{"compound": "MnCdSSe", "space_group": "Pmm2", "system": "spins alternating (110) planes", "method": "revPBE0", "net moment [μB/atom]": 0.00}